Ca_Al-Y_Al in alpha-Al2O3 (charge 0, spin 1/2, about C1 symmetry, nucleus: Ca with 6 O at 2.04 to 2.47 Å, part of the defect, 2.47 Å from the atom with the most spin) was studied in DD-PBE0 on HSE06 geometries (remark: the isotropic part lacks core polarization), where its ⁴³Ca Fermi contact coupling equals 4.40 MHz and its anisotropic ⁴³Ca hyperfine constant b (A∥ = a + 2b) equals -0.66 MHz. Ca_Ga-In_Ga in beta-Ga2O3 (charge +1, spin 1, on the Ga site with 6 O at a mean 2.00 Å and the Ga site with 6 O at a mean 2.00 Å, about C1 symmetry, nucleus: Ca with 6 O at 2.13 to 2.32 Å, part of the defect, 2.32 Å from the atom with the most spin) was studied in DD-PBE0 on HSE06 geometries (remark: the isotropic part lacks core polarization), where its ⁴³Ca Fermi contact coupling equals 2.26 MHz and its anisotropic ⁴³Ca hyperfine constant b (A∥ = a + 2b) equals -0.28 MHz. Within HSE, Ca_Al-Mg_Al in wurtzite AlN [P6_3mc, No. 186] (charge +1, spin 3/2, about Cs symmetry, nucleus: Ca with 5 N at 2.20 to 2.75 Å, part of the defect, 2.2 Å from the atom with the most spin) (remark: a state with opposed spins is lower; the ground state is unsure; the isotropic part lacks core polarization) is found to have a ⁴³Ca Fermi contact coupling of -27.9 MHz and an anisotropic ⁴³Ca hyperfine constant b (A∥ = a + 2b) of 2.54 MHz.